{"formula": "LaTlSe2", "sg": "R-3m, #166", "xc": "DFT-PBEsol", "bulk modulus K [GPa]": 40}
{"formula": "Ba2SrMoO6", "sg": "Fm-3m, #225", "xc": "PET-OMAD-S (machine-learned potential)", "bulk modulus K [GPa]": 111}